With HSE06, we obtain for Br4 In1 Na2 Tl1 (P2/m, monoclinic) (+1.5% [100] uniaxial strain) a theoretical Eg of 3.3 eV.

Calculations on CaAl2Se4 (I422) with r²SCAN+D3(BJ)-ATM (remark: without LO-TO splitting) yield a maximum zone-center phonon frequency (no LO-TO splitting) of 430 cm-1.